First-principles data

1. ferroelectric orthorhombic HfO2, complex of an O vacancy and a Ti-on-Hf substitution, charge +1, spin 1/2, on the O site with 4 Hf at a mean 2.18 Å, about C1 symmetry, nucleus: Ti with 6 O at 1.91 to 2.30 Å, part of the defect and with the most spin: PBEsol on HSE06 geometries (remark: transition-metal guests' couplings missed their lab check; much of the isotropic part may be the PAW potential's error; the electron may be partly the host's own; the orbital term is left out, and may be large) A_iso(⁴⁷Ti) 13.4 MHz
2. rutile TiO2, W-on-Ti substitution, charge 0, spin 1, about Cs symmetry, nucleus: Ti with 6 O at 1.88 to 2.01 Å, 2.89 Å from the atom with the most spin: DD-PBE0 on HSE06 geometries (remark: hardly checked against measurements for such a metal; much of the isotropic part may be the PAW potential's error; the orbital term is left out, and may be large) A_iso(⁴⁷Ti) 1.06 MHz